Simulation summary

crystal, theory, remark, "ΔE_seg (reference: same defect in bulk NiAl, negative = segregation favored) [eV]"
migration of the Ni self-interstitial along the Σ5 (210)[001] STGB in CsCl-type NiAl, DFT (PBEsol), not checked against measurements, -2.90